According to PBEsol, rhombohedral Ga3AlPAs3 [No. 160] ((0001) biaxial strain, ε∥ = +2%, ε⊥ = 0) has a harmonic average of the effective mass of holes over crystal directions of 0.116 m0, a total energy per atom referenced to zero strain of 9.262 meV/atom and an average in-plane stress (σxx + σyy)/2 (tensile > 0) of 3.344 GPa. At the LDA level, rhombohedral lithium hexachloroniobate [No. 148] (under uniaxial strain of -2.4% in the [0001] direction) shows a harmonic average of the effective mass of holes over crystal directions of 0.854 m0. According to LDA, cuprite (cuprous oxide) (uniaxial ε_[110] = +2%, ε⊥ = 0) has a harmonic average of the effective mass of holes over crystal directions of 0.366 m0, a total energy per atom referenced to zero strain of 1.987 meV/atom and an axial stress under uniaxial loading (tensile positive) of 2.612 GPa. Experimentally, unstrained Cu2O (Pn-3m) has a hole mass of 0.7 m_e. At the GLLB-SC level, trigonal MgHg2BeS4 [No. 156] shows a harmonic average of the effective mass of holes over crystal directions of 0.501 m0.